Computed values

- interstitial carbon near the 4H-SiC(1-100)/SiO₂ interface, 1.1 Å into the amorphous SiO2 from interface 1, bonded to 1 C + 1 O at charge +2, bonded to 1 O + 2 Si at charge -2: HSE06 (remark: one site in one model; this method missed its lab check) isotropic C-13 hyperfine coupling of the atom with the largest spin density, charge state -1 168.2 MHz